Computed values

DFT-PBEsol gives NbO₂At (Cmcm) (remark: doubtful: it includes the strain energy of another functional's geometry) a formation energy from the elements of -2.03 eV atom⁻¹. DFT (LDA) gives Cd₆HgSe₃Te₄ (R3m) (remark: doubtful: it includes the strain energy of another functional's geometry) a formation energy from the elements of -0.37 eV atom⁻¹. DFT-PBEsol predicts that Ga₃AlAs₃Sb (R3m) has a G_Hill of 36.25 GPa, a polycrystalline Young's modulus (Hill) of 91.43 GPa, an elastic modulus C11 of 117.0 GPa, an elastic modulus C12 of 41.74 GPa, an elastic modulus C13 of 32.07 GPa and an elastic modulus C33 of 128.3 GPa. PBEsol+DMFT predicts that ZrNbRu (I4mm) has a largest screened d-shell local moment in the paramagnetic phase of 0.073 μB, a largest unscreened (instantaneous) d-shell local moment of 1.740 μB and a quasiparticle mass enhancement factor m*/m_b of 1.095. DFT-HSE06 predicts that ZnAlNO (Pca2₁) has a theoretical minimum direct energy gap of 3.685 eV. DFT-PBEsol gives Ag₂GaAlSe₄ (I4̄2m) a wavenumber of the lowest-lying optical phonon at the Brillouin zone centre (negative if imaginary) of 39.50 cm-1. GAM predicts that Fr2AgBiBr2Cl4 (I4/mmm) (remark: doubtful: it includes the strain energy of another functional's geometry) has a formation energy from the elements of -1.32 eV atom⁻¹. DFT-PBEsol predicts that InBF4 (I-42m) has a formation energy from the elements of -2.52 eV atom⁻¹. MACE-MPA-0 (machine-learned potential) predicts that In3AlO6 (P-6m2) (-0.8% uniaxial strain along [11-20]) has an elastic strain energy of 0.363 meV per atom and a σ (uniaxial, tension positive) of -1.151 GPa. PET-OMat-S (machine-learned potential) predicts that Rh6CuNiAl4 (I4/mmm) has a wavenumber of the lowest-lying optical phonon at the Brillouin zone centre (negative if imaginary) of 80.28 cm-1. v2-sregTM gives Au₂CdSiSe₂STe (Cm) an electron effective mass of 0.54 m₀. N12 gives Na₂MgSiSe₄ (I4̄2m) a wavenumber of the lowest-lying optical phonon at the Brillouin zone centre (negative if imaginary) of 82.82 cm-1, an ε_∞ (isotropic average) of 5.487, a directionally averaged long-wavelength refractive index of 2.342 and a linear birefringence (e-ray index minus o-ray index) of 0.141.